Computed values

When cubic tricopper germanide (Cu3Ge) (Pm-3m) is calculated with r²SCAN, the total EPC strength λ is 0.331 and the electron mean free path at 300 K is 12.99 nm.
We ran PBEsol on PdSnTe (F-43m) (remark: doubtful) and found that its total EPC strength λ is 0.158 and its electron mean free path at 300 K is 13.76 nm.
When cubic ScNi4Cd (F-43m) (fixed ScNi4Zn cell) is calculated with PBEsol, the total EPC strength λ is 0.138 and the electron mean free path at 300 K is 10.97 nm.
We ran r²SCAN on orthorhombic ruthenium monosilicide (RuSi) (Pnma) and found that its total EPC strength λ is 0.388 and its electron mean free path at 300 K is 4.142 nm.